r²SCAN run on CaNi₁₅Zn₂₄ [P1̄] finished: mass density = 8.05 g/cm3, E_hull (compound itself excluded from the hull) = 52 meV atom⁻¹, atomisation energy per atom = 2.88 eV atom⁻¹, D(EF) = 0.29 per eV per atom
r²SCAN run on BiCuS₂ [P3m1] finished: mass density = 6.48 g/cm3, E_hull (compound itself excluded from the hull) = 26 meV atom⁻¹, atomisation energy per atom = 3.34 eV atom⁻¹; vs observed: BiCuS2 (emplectite, Pnma): density 6.38 g/cm³
r²SCAN run on Ba₃GeO₅ [I4/mcm], (1 0 1) facet finished: E_surf = 0.7 J/m^2
r²SCAN run on KPbBiTeO₆ [P1] finished: net spin moment = 0.0 μB per atom
r2SCAN+rVV10 run on SrLa₂Ga₅ [R3̄m] finished: mass density = 5.68 g/cm3, atomisation energy per atom = 3.93 eV atom⁻¹, D(EF) = 0.475 per eV per atom
r2SCAN+rVV10 run on InHf₂GeTe₂ [P4̄m2] finished: bulk modulus K = 101 GPa
r²SCAN run on YZn [Cmcm], (0 1 0) facet finished: WF = 3.1 eV
r²SCAN run on TiAl₄C₄ [P3̄m1] finished: shear modulus μ = 125 GPa, Young's modulus of elasticity = 306 GPa
r2SCAN+rVV10 run on Rb₂MgIn₇ [P4̄m2] finished: ΔEf = -0.2 eV atom⁻¹
r²SCAN run on Cu₄Al₃ [Cmcm], (7 1 0) facet finished: WF = 4.4 eV
r2SCAN+rVV10 run on Sn₃(SO₄)₂(SeO₄)₄ [P1̄] finished: shear modulus μ = 28 GPa, Young's modulus of elasticity = 67 GPa
r2SCAN+rVV10 run on Sr₂BeSi [P6₃/mmc] finished: shear modulus μ = 17 GPa, Young's modulus of elasticity = 43 GPa
r2SCAN+U run on orthorhombic Ni₄Nb₂O₉ [Pbcn] finished: shear modulus μ = 77 GPa, Young's modulus of elasticity = 201 GPa
r2SCAN+rVV10 run on InNbO₃ [P2₁/c] finished: bulk modulus K = 65 GPa
r²SCAN run on adelite (CaMg(AsO₄)(OH)) finished: bulk modulus K = 94 GPa
HSE06+D3 run on TlInO2(OH)2 [P21/c] finished: theoretical bandgap = 1.9 eV
r²SCAN run on Re₂Au₇Al₂Si₂ [I4/mmm] finished: mass density = 15.18 g/cm3, E_hull (compound itself excluded from the hull) = 9 meV atom⁻¹, atomisation energy per atom = 4.53 eV atom⁻¹, D(EF) = 0.20 per eV per atom
HSE run on H₄TeO₅ [C2/c] finished: theoretical smallest direct gap = 4.51 eV, mass density = 3.62 g/cm3
r2SCAN+rVV10 run on BiAs [Pnma] finished: shear modulus μ = 16 GPa, Young's modulus of elasticity = 42 GPa
r2SCAN+rVV10 run on CdBe₃Te₄ [P4̄3m] finished: shear modulus μ = 29 GPa, Young's modulus of elasticity = 74 GPa
r2SCAN+U, at the ground state's structure run on Lu₃YO₆ [R3̄] finished: estimated energy of the trivalent cerium 5d state below the bottom of the conduction band = 0.03 eV
r²SCAN run on InGaTeO₆ [P321], (112̄0) facet finished: E_surf = 1.2 J/m^2
r²SCAN run on Y₅Co₄Ga₃ [Pm], (1 0 1̄) facet finished: E_surf = 1.1 J/m^2
GGA-PBEsol run on Zn₃Re₄Si₅O₆N₁₀ [Pm], (0 1 0) facet (remark: may be polar) finished: E_surf = 2.1 J/m^2
r²SCAN run on Sc₂₇GeN₂₄ [P4mm] finished: shear modulus μ = 129 GPa, Young's modulus of elasticity = 310 GPa
HSE run on Na₄MgWN₄ [I222] finished: ΔEf = -0.4 eV atom⁻¹
r²SCAN run on Hf6C4S3 [P3m1] finished: ΔEf = -1.3 eV atom⁻¹
r²SCAN run on Ac₂B₁₅ [R3̄m] finished: bulk modulus K = 168 GPa
r²SCAN run on K3PO4 [P213] finished: ΔEf = -2.4 eV atom⁻¹; vs observed: K3PO4 (Pnma): formation enthalpy -1950.2 kJ/mol (298.15 K)
r2SCAN+rVV10 run on CsTaAs2 [I-42d] finished: net spin moment = 0.0 μB per atom
band alignment (HSE06, as a correction to r2SCAN) run on Sc₂HfO₅ [P1̄], (2 1 1) facet, against: GaAs (remark: about 0.3 eV less on a face of like energy) finished: HSE06 valence band offset (hole barrier) from GaAs = 2.23 eV
r²SCAN run on MgZn₃Te₄ [P4̄3m] finished: ΔEf = -0.7 eV atom⁻¹